TiWS₂Te₂ (P3m1) by PBEsol+DMFT → largest persistent d-electron local moment in the paramagnet 0.133 Bohr magnetons, max. instantaneous d moment 1.533 Bohr magnetons, m*/m_band 1.122
nitrate of potash (Pmmn) by HSE06+BSE → binding energy of the lowest zero-momentum exciton 4.443 eV
PtSeS (P2/m) by DFT (r2SCAN) (remark: doubtful: it includes the strain energy of another functional's geometry) → formation energy from the elements -0.46 eV atom⁻¹
ZnAlPSe (R3m) by DFT-PBEsol → calculated Eg^dir 1.983 eV
Be4MgSe4Te (Imm2) by DFT-PBEsol → mean atomic volume 19.6 Å3/atom
LiTiRuP (F4̄3m) by PET-OMat-S+D3(BJ) (machine-learned potential) → incompressibility 178 GPa
CdMn2SnO6 (R3), on the lattice of ZnMn2SnO6 by DFT (r2SCAN) → calculated band gap 0.32 eV
In₂Ga₃N₅ (Imm2) by DFT-PBEsol → lowest zone-center optical phonon frequency (negative if imaginary) 90.03 cm⁻¹, orientation-averaged phonon thermal conductivity at 300 K 55.49 W/(m K), isotropic average of the lattice thermal conductivity tensor at 300 K in the absence of isotopic disorder 59.73 W/(m K)
GeH (P-3m1), on the lattice of SiH by hybrid DFT (HSE06) → calculated Eg^dir 2.549 eV
CaGeN (P4/nmm) by DFT (r2SCAN) → unit-cell edge length a 3.642 Å, c 7.172 Å, density 4.423 g cm⁻³, average nearest-neighbor distance 2.012 Å
Sn₆SiO₈ (F4̄3m), at 10 GPa by DFT (r2SCAN) → lowest zone-center optical phonon frequency (negative if imaginary) -103.5 cm⁻¹
MgSnHg₂S₄ (I4̄2m) by WC (remark: doubtful: it includes the strain energy of another functional's geometry) → formation energy from the elements -0.45 eV atom⁻¹